Pd₄Ag₄Au (No. 139) by r²SCAN => volume 16 Å³/atom
Ca₂LaZn (No. 12) by r2SCAN+rVV10 => density 3.57 g/cm³, energy above competing phases 74 meV/atom, cohesive energy 2.67 eV/atom, states at Fermi level 0.69 per eV per atom
Co2Ta9S6 (P-62m) by GGA-PBEsol => volume 17 Å³/atom
LaPd2Al10 (Fmmm) by r²SCAN => calculated band gap 0.0 eV